First-principles data

We ran r2SCAN on an In atom (bonded to 6 O; 2.86 Å from the defect) at interstitial H (charge +1; as a hydroxyl; nearest metals Ga at 2.4 Å, Zn at 2.5 Å, In at 2.9 Å, Zn at 3.0 Å and Ga at 3.3 Å) in amorphous InGaZnO4 (cooled at 3 K/ps) (remark: not checked against measurements; a learned potential made the glass; without the cell's charged background, about 0.2 eV higher per unit of positive charge; with the core hole its sign may differ) and found that its initial-state In 1s binding-energy shift (relative to its element's mean in the defect-free film) is -0.06 eV and its initial-state In 1s binding-energy shift (relative to the same atom without the defect) is 0.17 eV.